Calculated properties

AlInPSb (Pmm2), neutral aluminum vacancy, 32-atom supercell, referenced to the pure elements by PET-OMat-S (machine-learned potential) -> E_f 2.40 eV
GeSiO4 (C2) by r2SCAN -> atomic volume 16.6 Å³ per atom
rock-salt SrO, (001) slab, thickness t = 7.8 Å by SevenNet-0 (machine-learned potential) -> surface energy per unit area 0.49 J m⁻²
GaS, neutral sulfur vacancy in a sheet, supercell size: 36 atoms by PBE+D3 -> ionization energy 5.82 eV
LiAg2Ga (Fm-3m), palladium at the silver position, 1 out of 16 by PBEsol -> lattice parameter a 6.237 Å, avg. dopant–NN distance (8 neighbors) 2.649 Å, per-atom volume change ΔV/V0 -0.502 %
BeGa2Ti3 (P-3m1) by r2SCAN -> formation energy -0.30 eV atom⁻¹
CsSrBr3 (Pnma), (001) slab, thickness t = 12.1 Å by SevenNet-l3i5 (machine-learned potential) -> surface energy per unit area 0.16 J m⁻²
SrCdSi3 (I4mm), (100) slab, thickness t = 4.6 Å by revPBE+D3(BJ) (remark: doubtful) -> density of states within about 0.2 eV of the Fermi energy 0.389 states/eV per atom
B33 ZrNi (Cmcm), (010) surface, 10.0 Å film by PBE -> surface energy per unit area 1.56 J m⁻²
Cd3Mg2ZnS4Se2 (P3m1) by PBE -> hole effective mass (harmonic mean over directions) 0.425 m₀, mixing energy relative to Cd3Zn3S4Se2 and Cd3Mg3S4Se2 in the P3m1 structure -2.970 meV atom⁻¹
Ta3MoW2N6 (P3) by PBE -> calculated energy gap 0.00 eV
Ru11Pt (Pmm2), Fe substituting for Ru (site 1 of 7), 9.09% Fe by PBE -> density of states within about 0.4 eV of the Fermi energy 0.946 states/eV per atom, spin polarization near the Fermi level 3.19 %, total magnetization of the cell 1.993 μ_B, maximum site-projected spin moment 2.284 μ_B
PtNi3 (C2/m), (100) slab, thickness t = 8.5 Å by LDA -> work function Φ 5.37 eV
Sn2GeSeTe2 (P3m1) by PBE -> atomic volume 29.7 Å³ per atom
beta-MnO2 (P42/mnm), (001) slab, thickness t = 5.8 Å by PBE (remark: not the ground state) -> surface energy per unit area 1.41 J m⁻²
double perovskite Ba2ZnWO6, neutral tungsten antisite on the zinc site, supercell size: 40 atoms by LAK -> calculated width of the largest electronic gap close to EF 2.183 eV, calculated gap between the highest occupied and lowest unoccupied levels 0.000 eV
CdZnAsCl (R3m), neutral Zn vacancy, 28-atom cell, from the pure elements by PBEsol -> E_f 1.76 eV
HfMoSi (Pnma), (001) slab, thickness t = 8.1 Å by PBEsol -> density of states within about 0.2 eV of the Fermi energy 0.616 states/eV per atom
NbWTe2Se2, sheet by r2SCAN -> work function Φ 5.08 eV
ScAlN2 (C2/m), (010) slab, thickness t = 4.5 Å by PET-OMAD-S (machine-learned potential) -> surface energy per unit area 3.06 J m⁻²
CdZn2Te3 (P3m1), (11-20) slab, thickness t = 6.5 Å by LDA -> ionization energy 5.39 eV
ScSb3Se2Te4 (Cm), neutral antimony antisite on the tellurium site (site 4 of 4), supercell size: 30 atoms by LDA -> calculated width of the largest electronic gap close to EF 0.499 eV, calculated gap between the highest occupied and lowest unoccupied levels 0.000 eV
NiCuAl2 (P4/mmm) by MACE-MPA-0 (machine-learned potential) -> bulk modulus K 147 GPa
Cd4I3Br3Cl2, nanosheet by LDA (remark: doubtful) -> ionization energy 6.45 eV